Calculated properties

* decomposition of surface-bound IrCl(CO)3 to surface-bound Ir(CO)3 and Cl on Ir(111) with 3.9 coadsorbed C2H5 per nm², supercell area of 1.03 nm²: harmonic transition-state theory on optB88-vdW//rev-vdW-DF2 (remark: the same calculation in rev-vdW-DF2 missed its lab check on clean surfaces' barriers; the layer rearranges into a higher form than its reference, and a lower one may exist; an adsorbed state may be short-lived; it may split as it lands; the saddle has no imaginary mode on a rigid slab; may be too fast, as any rise to the separated fragments isn't counted) log10(k_1/s⁻¹), forward step, T = 200 °C 9.3, log10(k_1/s⁻¹), forward step, T = 300 °C 9.9, log10(k_1/s⁻¹), forward step, T = 400 °C 10.2
* conversion of adsorbed Rh(acac)3 into adsorbed Rh(acac)2 plus adsorbed acac on Rh(111) covered beforehand with 1.3 acac per nm², 1.57 nm² cell, acac: acetylacetonate: harmonic transition-state theory on RPBE//rev-vdW-DF2 (remark: DFT didn't follow the whole path; may be too fast, as any rise to the separated fragments isn't counted; further bonds break past the saddle; the reactant is unbound in this method, so this means little) log10(k_1/s⁻¹), forward step, T = 200 °C -1.0, log10(k_1/s⁻¹), forward step, T = 300 °C 1.7, log10(k_1/s⁻¹), forward step, T = 400 °C 3.6
* Mo(C6H6)(CO)3(ads) → Mo(CO)3(ads) + C6H6(ads) on H-covered Mo(110), initial H coverage 11.4 atoms nm⁻², 1.75 nm² cell: harmonic transition-state theory on r2SCAN+rVV10//rev-vdW-DF2 (remark: the same calculation in rev-vdW-DF2 missed its lab check on clean surfaces' barriers; the surface itself rearranges; only an estimate, as no saddle converged; may be too fast, as any rise to the separated fragments isn't counted) log10(k_1/s⁻¹), forward step, T = 200 °C -34.8, log10(k_1/s⁻¹), forward step, T = 300 °C -26.3, log10(k_1/s⁻¹), forward step, T = 400 °C -20.4, base-10 logarithm of the reaction probability per incident gas molecule at 300 °C, if not blocked by the layer -2.2
* the reaction CH3OH* → CH2OH* + H* on Ru(0001) precovered with 1.3 cod per nm², 1.59 nm² cell, cod: 1,5-cyclooctadiene: harmonic transition-state theory on optB88-vdW//rev-vdW-DF2 (remark: the same calculation in rev-vdW-DF2 missed its lab check on clean surfaces' barriers) log10(k_1/s⁻¹), forward step, T = 200 °C 3.6, log10(k_1/s⁻¹), forward step, T = 300 °C 5.1, log10(k_1/s⁻¹), forward step, T = 400 °C 6.1, log10 k_b (s⁻¹ per site, unit coverages) at 300 °C 4.7